First-principles data

formula	symmetry	theory	C44 [GPa]	VRH Poisson's ratio	longitudinal sound speed in the polycrystalline material [km s⁻¹]	polycrystalline shear wave velocity [km s⁻¹]	Debye temperature from elastic constants [K]
half-Heusler ZrPdGe	F-43m, No. 216	GGA-PBEsol	74.81	0.320	5.301	2.728	341.8